DFT-PBEsol gives Mg4CdO5 (space group C2/m) a total (electronic + ionic) dielectric constant of 13.2.
r2SCAN+D3(BJ)-ATM gives Cs2Na3LiF6 (space group C2) a total (electronic + ionic) dielectric constant of 7.9.